DFT results

compound & symmetry & method & result \\
\hline
tetragonal Au₂Mg₃Ru & P4/mmm, tetragonal & r2SCAN & elastic constant C33 180.2 GPa; elastic constant C44 54.29 GPa; Poisson's ratio (Hill average) 0.320 \\
FeNiSi & P63/mmc & PBEsol & transverse speed of sound in a polycrystal 2.928 km/s; elastic Debye temperature 445.7 K \\
cubic xenon (Xe) & Im3̄m, cubic & LDA & volume 50.4 Å³/atom \\
cubic AuPbSb & F4̄3m, cubic & HSE06 & formation energy -0.04 eV/atom \\